First-principles data

Compound & Case & Method & Remark & Result \\
\hline
rupture of the silicon-silicon bond in SiH(OSiH$_3$)$_2$-SiH$_3$ (a molecular model of native oxide on Si) on attack by the HF$_2$⁻ ion in water & 3 additional explicit H₂O, etchant at 1 mol L⁻¹, associative reaction path & LC-ωPBE-D3(BJ)/SMD//B3LYP-D4 & this method missed its lab check & G$_{rel}$ of the reactant complex (RC) at 25 °C, with the infinitely separated reactants set to zero 39.6 kJ/mol; Gibbs free energy of the first intermediate (adduct) relative to the separated reactants at 25 °C 37.7 kJ/mol; ΔG(IM2) relative to isolated reactants (bond cleaved, new group on central atom, T = 25 °C) 65.8 kJ/mol; ΔG‡ of TS3 (step with 2 H transfers) with respect to the separated reactants at 25 °C 71.9 kJ/mol; Gibbs free energy of the product complex relative to the separated reactants at 25 °C -102.9 kJ/mol \\
scission of the Si-N bond of Si(NHSiH$_3$)$_3$-NH$_2$ (a Si3N4 model cluster) by OH⁻ in aqueous solution & 3 additional explicit H₂O, etchant at 1 mol L⁻¹, associative reaction path & PBE0-D3(BJ)/SMD//B3LYP-D4 & this method missed its lab check & G$_{rel}$ of the reactant complex (RC) at 25 °C, with the infinitely separated reactants set to zero 26.1 kJ/mol; ΔG$_{TS1}$ relative to the sum of the isolated reactants (Si–O bond making, T = 25 °C) 57.7 kJ/mol; Gibbs free energy of the first intermediate (adduct) relative to the separated reactants at 25 °C 33.9 kJ/mol; relative Gibbs energy of TS2 (hydrogen transfer, 25 °C, separated reactants as zero) 34.7 kJ/mol; free energy of intermediate 2 (an adduct) with respect to the isolated reactants at 25 °C 19.5 kJ/mol; Gibbs free energy of the product complex relative to the separated reactants at 25 °C -48.5 kJ/mol \\
the aqueous cleavage of the Si-O bond of Si(OH)2-O in the ring Si(OH)2O(Si(OH)2O)2 (a cluster model of strained SiO2) by HF & 3 further explicit waters, etchant at 1 mol/L, associative path & PBE0-D3(BJ)/SMD//B3LYP-D4 & this method missed its lab check & G$_{rel}$ of the reactant complex (RC) at 25 °C, with the infinitely separated reactants set to zero 3.1 kJ/mol; first transition-state free energy with respect to infinitely separated reactants (silicon–fluorine bond formation and hydrogen transfer, 25 °C) 46.5 kJ/mol; ΔG(INT) vs. separated reactants (adduct, 25 °C) 35.5 kJ/mol; free-energy change from the separated reactants to the second transition state (Si–O bond scission accompanied by hydrogen transfer) at 25 °C 40.8 kJ/mol; Gibbs free energy of the product complex relative to the separated reactants at 25 °C -5.5 kJ/mol \\
the aqueous cleavage of the Si-Si bond of SiF-Si across the dimer of a nine-atom cage cut from Si(100) and capped with H (a cluster model of silicon) by F⁻ & 3 further explicit waters, etchant at 1 mol/L, associative path & PBE0-D3(BJ)/SMD//B3LYP-D4 & this method missed its lab check & G$_{rel}$ of the reactant complex (RC) at 25 °C, with the infinitely separated reactants set to zero 34.2 kJ/mol; Gibbs free energy of the first intermediate (adduct) relative to the separated reactants at 25 °C 25.1 kJ/mol; ΔG(IM2) relative to isolated reactants (bond cleaved, new group on central atom, T = 25 °C) 42.1 kJ/mol; G$_{rel}$ of intermediate 3 (bond cleaved, new substituent on the central atom, 25 °C, zero at isolated reactants) 39.9 kJ/mol; relative Gibbs energy of TS4 (hydrogen transfer, 25 °C, separated reactants taken as zero) 51.6 kJ/mol; Gibbs free energy of the product complex relative to the separated reactants at 25 °C -61.0 kJ/mol \\
aqueous-phase oxidation of SiH(GeH$_3$)$_2$-GeH$_3$ (a cluster representing SiGe) at the Si-Ge bond by the HO$_2$⁻ ion & microsolvated by 3 additional H2O, c(etchant) = 1 mol/L, oxidation in multiple steps & ωB97M-V/C-PCM//B3LYP-D4 & this method missed its lab check & G$_{rel}$ of the reactant complex (RC) at 25 °C, with the infinitely separated reactants set to zero 34.4 kJ/mol; ΔG$_{TS1}$ relative to the sum of the isolated reactants (Si–O bond making, T = 25 °C) 25.5 kJ/mol; ΔG(INT) vs. separated reactants (adduct, 25 °C) 4.6 kJ/mol; Gibbs free energy change from the free reactants to the second transition state (Ge–O bond forms as the Si–Ge and O–O bonds break) at 25 °C 52.6 kJ/mol; Gibbs free energy of the product complex relative to the separated reactants at 25 °C -409.1 kJ/mol \\
reaction in which OH⁻ cleaves the Nb–N bond of NbO(OH)₂-NHNbO(OH)₂, a model fragment of an oxidised niobium nitride surface, in an aqueous medium & 3 further explicit waters, etchant at 1 mol/L, hydrolysis & ωB97M-V/C-PCM//B3LYP-D4 & this method missed its lab check; includes the metal's uptake of water; the metal may hold too few waters; forms with a further bridge, which can be much lower, were left out & G$_{rel}$ of the reactant complex (RC) at 25 °C, with the infinitely separated reactants set to zero -152.5 kJ/mol; transition-state Gibbs energy with respect to the separated reactants (Nb–N scission, 25 °C) -90.6 kJ/mol; Gibbs free energy of the product complex relative to the separated reactants at 25 °C -161.0 kJ/mol \\
the aqueous oxidation of the Ge-Ge bond of GeH2(GeH3)-GeH3 (a cluster model of germanium) by peracetic acid & 3 further explicit waters, etchant at 1 mol/L, one-step oxidation & PBE0-D3(BJ)/SMD//B3LYP-D4 & this method missed its lab check & G$_{rel}$ of the reactant complex (RC) at 25 °C, with the infinitely separated reactants set to zero 20.3 kJ/mol; Gibbs energy of the transition state relative to the separated reactants (2 Ge-O bonds form, Ge-Ge breaks and O-O breaks, 25 °C) 134.3 kJ/mol; Gibbs free energy of the product complex relative to the separated reactants at 25 °C -316.3 kJ/mol \\
aqueous cleavage of the Si-Si bond of Si(OSiH3)2(SiH3)-SiH3 (a cluster model of silicon under its native oxide) by HF & 3 additional explicit H₂O, etchant at 1 mol L⁻¹, associative reaction path & ωB97M-V/C-PCM//B3LYP-D4 & this method missed its lab check & G$_{rel}$ of the reactant complex (RC) at 25 °C, with the infinitely separated reactants set to zero 39.7 kJ/mol; Gibbs energy change at 25 °C on going from the separated reactants to transition state 1 (Si-F formation accompanied by 2 H transfers) 65.8 kJ/mol; ΔG(INT) vs. separated reactants (adduct, 25 °C) 61.3 kJ/mol; ΔG‡ of TS2 for Si–Si scission with 2 H transfers at 25 °C, measured from the separated reactants 94.5 kJ/mol; Gibbs free energy of the product complex relative to the separated reactants at 25 °C -100.0 kJ/mol \\